| crystal | space group | case | method | remark | result |
|---|---|---|---|---|---|
| CuAg4In3 | P-6m2 | - | r²SCAN+SOC | doubtful | density of states within about 0.2 eV of the Fermi energy 0.372 states/eV per atom |
| tetragonal Sc2Zr2FeRuCo2 | I4mm, #107 | (001) biaxial strain, ε = +2.4% | PET-OMat-S (machine-learned potential) | - | cell volume per atom 16.7 Å³/atom |
| SrV2O6 | C2/m | +2.4% biaxial strain in the (010) plane | r²SCAN+D3(BJ) | - | lowest zone-center optical phonon frequency (negative if imaginary) 82.16 cm-1; average electronic part of the relative permittivity 4.426; zero-frequency electronic refractive index (directional average) 2.104 |
| tetragonal Lu4CS3 | I4/mmm, #139 | - | optB86b-vdW | - | cell volume per atom 18.3 Å³/atom |